Computed values

rev-vdW-DF2 predicts that H$_2$ adsorbed on the (111) face of iridium with an existing adlayer of 2.5 EtCp/nm² (supercell area of 1.61 nm²) (remark: it may split as it lands) has an intra-adsorbate H–H bond length of 0.76 Å.
rev-vdW-DF2//r2SCAN+rVV10 gives an inhibitor layer of butanethiol (bound by BuSH + OH* → C4H9S* + H2O) on amorphous TiO2 with 4.1 OH per nm² (1.46 nm² cell) (remark: r2SCAN+rVV10 missed its lab check on layers' densities and losses; one patch of a glass that a learned potential made; the full layer is unfavourable at 200 °C and 100 Pa) a reaction energy per added molecule from 2 to 2.7 per nm² of 0.13 eV and a reaction energy per added molecule from 2.7 to 3.4 per nm² of 0.43 eV.
DD-PBE0 predicts that the nitrogen-on-oxygen substitutional defect in In$_2$O$_3$ (amorphous) (O site, first coordination shell in the undefected structure: 3 In at 2.09, 2.10, 2.17 Å) (remark: a learned potential made the glass; not checked against measurements, and a related check on crystals missed; one site in one model) has an E$_{CBM}$ - E(+/-) of 0.62 eV and an E(+/-) - E$_{VBM}$ of 1.91 eV.
optB88-vdW//r2SCAN+rVV10 predicts that the reaction MoCp2H2 → MoH(C5H5)2* + H* (MoCp2H2 = bis(cyclopentadienyl)dihydridomolybdenum) at a full inhibitor layer of (dimethylamino)trimethylsilane (bound by SiMe3(NMe2) → SiC5H14N* + ½ H2; 2.0 per nm²) on W (110), bare (surface cell area 1.48 nm²) (remark: not checked against measurements; the inhibitors move aside, over an unknown barrier; the top may be a constrained point on the way into the layer) has a transition-state energy referenced to the reactants at infinite separation of 0.22 eV and a change in transition-state energy due to the inhibitor (inhibited − uninhibited, most favorable site on each) of 4.48 eV.
dielectric-dependent range-separated hybrid r2SCAN gives interstitial Pt inside the layer in free-standing monolayer 2H-MoS2 (remark: the same atoms are lower as another defect; such values missed their lab check) an E(2+/+) - E$_{VBM}$ of 0.30 eV, an E$_{CBM}$ - E(2+/+) of 2.46 eV, an ε(+2/+1) − E$_{vac}$ of -6.36 eV, an E(+/0) - E$_{VBM}$ of 1.29 eV, an E$_{CBM}$ - E(+/0) of 1.47 eV and an ε(+1/0) − E$_{vac}$ of -5.37 eV.
ωB97M-V//ωB97X-D3(BJ) predicts that electron-impact cracking of H$_2$CN gas to CH$_2$⁺ + N + 2e⁻ (parent molecule: methaniminyl radical) (remark: not checked against measurements) has a thermodynamic threshold (T = 0 K) of 16.78 eV.
LAK + Boltzmann transport predicts that Si-terminated fluorite CoSi2(111) under a monolayer of hexagonal BN (termination with the outermost layer 0.77 Å above the (Co) layer beneath it, 147 Å² surface supercell) (remark: the same calculation in r2SCAN missed its lab check on pure metals) has a diffusivity of surface scattering, 1 - p (0 if perfectly specular) of 0.298 and a slope of film resistivity versus inverse thickness per surface, thick-film limit of 5.68 μΩ cm nm.
r²SCAN predicts that O-doped GaN (P63mc, 1.39% of N sites substituted, 6.1×10²⁰ cm⁻³) (neutral dopants arranged periodically, fixed undoped r2SCAN cell, without spin-orbit interaction) (remark: not checked against measurements) has a number of free electrons donated by each dopant atom of 1.
DD-r2SCAN predicts that the Be$_{Hf}$ defect in m-HfO$_2$ (spin-polarized, total moment 0 μB at charge state 0 and 1 μB at charge state -1, not the lowest-energy structure but a metastable one at charge state 0) (remark: it has rearranged away from the named sites; the same atoms are lower as another defect; one charge is never the lowest (negative U)) has a ΔQ (0/-1) of 5.15 amu^½ Å and a largest single-atom relaxation between charge states 0 and -1 of 0.50 Å.
B2GP-PLYP-D3(BJ)//ωB97X-D3(BJ) gives the gas-phase reaction e + SiO(OH) → OH⁺ + SiO + 2e (remark: not checked against measurements) a thermodynamic threshold (T = 0 K) of 15.53 eV.
rev-vdW-DF2 gives HN(CH$_3$)$_2$/C54-TiSi$_2$(131) (Si/Ti-terminated, axis convention a < b < c) (remark: this method missed its lab check on binding energies) a harmonic ΔG$_{ads}$ at 200 °C, 10 Pa of -0.42 eV, a harmonic ΔG$_{ads}$ at 300 °C, 10 Pa of -0.18 eV and a harmonic ΔG$_{ads}$ at 400 °C, 10 Pa of 0.07 eV.
PBE0-D4//rev-vdW-DF2 gives the reaction W$_4$Cl$_{16}$S$_4$(cr) = W$_4$Cl$_{16}$S$_4$(g) (crystalline molecular solid, P21/c symmetry, primitive-cell Z = 2) (remark: the same calculation in rev-vdW-DF2 missed its lab check on differences between like compounds) an electronic energy change on sublimation (no vibrational terms) of 268.7 kJ mol⁻¹, a ΔH$_{subl}$ at T = 298 K of 263.3 kJ mol⁻¹ and a change in D4 dispersion energy on sublimation (static, gas minus crystal) of 308.4 kJ mol⁻¹.
LDA gives monoclinic (P21/c) ZrO2 with Y on 6.25% of the cation sites and compensating vacancies on 1.56% of the O sites (clamped to the polar phase's (001) plane at +1% biaxial strain, in its own lowest orientation, one quasi-random Zr30Y2O63 cell) (remark: not checked against measurements) an orientationally averaged static dielectric constant, clamped cell of 19.5, a static κ normal to the film at fixed strain, long axis out-of-plane, 2-fold axis in-plane of 16.4, a one third of the trace of the optical dielectric tensor of 5.21, a minimum principal value of the static relative permittivity tensor at fixed strain of 16.2, an intermediate principal clamped static permittivity ε^S of 20.7 and a largest eigenvalue of the static dielectric tensor at fixed strain of 21.7.
r2SCAN on a learned potential's geometries gives an extra Cl atom in amorphous Ti42Si8N50 (mean over cells) (remark: a learned potential made the glass; too high, as those sites weren't relaxed in DFT) a median energy of its other sites above the most stable of 3.62 eV.
RPBE ΔSCF on r2SCAN+rVV10 geometries gives a C atom (in C8H10O2Ru; bonded to 3 C and Ru; one of 2 alike) of the adsorbed product of the step Ru(dmbd)(CO)3 → Ru(dmbd)(CO)2* + CO* (dmbd = 2,3-dimethylbutadiene) on bare (110)-oriented molybdenum surface (surface concentration Γ = 0.89 nm⁻²) (remark: not checked against measurements; the product may have lower forms; a charge-transfer final state, so the main line may lie higher) a core-level C 1s binding-energy shift (relative to C bonded to 3 C and Ru in gaseous Ru(dmbd)(CO)3, after adding the adsorbate-free surface's work function) of -1.79 eV.
HSE06 on r2SCAN geometries predicts that interstitial Ni in amorphous SiO$_2$ (for q = 0, averaged over cells with only the lowest-energy site of each counted) (remark: not checked against measurements; a learned potential made the glass) has a dissolution energy with respect to a free Ni atom of -0.70 eV.
PBEsol predicts that an α-In2Se3-type monolayer of In2S3 at the transition state of uniform reversal with its dipole opposite to the polar form's (the polar form is taken with its fourfold metal below and sixfold above, in an applied vertical field D/ε0, positive upward, atoms held fixed) (remark: not checked against measurements) has a relative energy with respect to the polar structure at -2 V/nm of 67.38 meV per 5-atom cell, a relative energy with respect to the polar structure at -1 V/nm of 48.50 meV per 5-atom cell, a relative energy with respect to the polar structure at -0.4 V/nm of 37.21 meV per 5-atom cell, a relative energy with respect to the polar structure at 0 V/nm of 29.70 meV per 5-atom cell, a relative energy with respect to the polar structure at 0.4 V/nm of 22.20 meV per 5-atom cell and a relative energy with respect to the polar structure at 1 V/nm of 10.98 meV per 5-atom cell.
r2SCAN + T-matrix and Boltzmann transport predicts that the Be$_{In}$ defect in ZnInGaO$_4$ (space group R3m) (ordered structure, charge state -1, off-center Be, free-carrier scattering neglected, defect concentration 1 × 10²⁰ cm⁻³, directionally averaged) (remark: this method missed its lab check on dopants that give free carriers; the defect's scattering is probably a little low; the real, disordered material conducts heat much less well; probably a little high, from the phonon mesh) has a phonon thermal conductivity degradation (T = 300 K) of 17 % and a defect-induced thermal resistivity at 300 K of 8.4 m K/kW.
ωB97M-V//ωB97X-D3(BJ) gives the gas-phase dissociation ReH4 → ReH3 + H (remark: not checked against measurements; a ground state's spin is unsure) a 0 K bond dissociation energy of 2.84 eV.
RPBE//rev-vdW-DF2 predicts that the Langmuir–Hinshelwood reaction between MoCl$_5$* and H* giving MoCl$_4$* and HCl* on Mo/N-terminated beta-Mo$_2$N(001) (remark: only an estimate, as no saddle converged; further bonds break past the saddle) has an activation energy E$_a$ (reference: reactants adsorbed separately) of 1.91 eV.
LAK predicts that CaNiIn$_2$ (space group Cmcm) (after r2SCAN structural relaxation, unit cell with a < c < b) has a ρ₀λ product along a (constant mean free path approximation) of 14.2 ×10⁻¹⁶ Ω m², a product of bulk resistivity and electron mean free path for current along b, with constant mean free path of 21.4 ×10⁻¹⁶ Ω m², a ρ₀λ product along c (constant mean free path approximation) of 11.2 ×10⁻¹⁶ Ω m² and a product of bulk resistivity and electron mean free path ρ$_{0λ}$ (constant λ, conductivity averaged over directions) of 14.5 ×10⁻¹⁶ Ω m².
r2SCAN+rVV10 predicts that TaCl5 adsorbed on bare MgO(100) (coverage 0.71 per nm², intact) (remark: a bond of the surface opens) has a slab deformation energy of 1.73 eV, an E$_{def}$(adsorbate) of 1.33 eV, an adsorbate-slab interaction energy, excluding deformation energies of -5.88 eV, a ΔE$_c$,nl on adsorption (nonlocal dispersion term) of -0.51 eV, an adsorption-induced change in zero-point energy of 0.03 eV and a highest-frequency harmonic mode of the adsorbate of 408 cm-1.
r2SCAN+rVV10 predicts that the band of the bend of GeH bonded to three Ge (2 modes per cell) at the reacting site before the step Ge-H* + HfCl4 → Ge-Cl* + HfHCl3 on Ge(100)-(2×1), with one H on each dimer atom (1.3 nm² cell) (remark: not checked against measurements; this method's intensities are noisy on Si and Ge, and weak ones by twofold or more) has an IR intensity per cell with the field normal to the surface of 0.1 km/mol.
transition-state theory on r2SCAN+rVV10 gives tricarbonyl(trimethylenemethane)ruthenium adsorbed on a full inhibitor layer of trichloro(propyl)silane (bound by Si(nPr)Cl3 + H* → SiC3H7Cl2* + HCl; 2.6 per nm²), less one molecule per cell, on amorphous Si3N4 with 4.3 NH2 and 4.3 NH per nm² (1.16 nm² cell, gas at 10 Pa) (remark: not checked against measurements; one patch of a glass that a learned potential made; the slab has a lower form; with estimated vibrations) a log10(equilibrium coverage) of the molecularly adsorbed species at 250 °C, as a fraction of sites and with reactions neglected of -9.5.